{"formula": "Sn3HfO8", "sg": "Cmmm", "case": "ε_biax = -2.25% in the (100) plane, all other strains zero", "xc": "DFT-PBEsol", "total energy per atom referenced to zero strain [meV atom⁻¹]": 23.53, "direction-averaged in-plane stress σ_ip (positive for tension) [GPa]": -13.95}
{"formula": "PtHfSe4", "sg": "P1", "case": "ordering with Cm symmetry, 33% of pairs unlike", "xc": "MACE-MPA-0+D3(BJ) (machine-learned potential)", "energy difference ΔE with respect to the C2/m ordered configuration [meV atom⁻¹]": 0.002}
{"formula": "Sn2NiMgO6", "sg": "R3", "case": "ferromagnetic order", "xc": "TASK", "magnetic moment per atom [μB per atom]": 0.20}
{"formula": "Al2NiCo2IrMn2", "sg": "Imma", "xc": "DFT-PBEsol", "V/N [Å3/atom]": 12.0}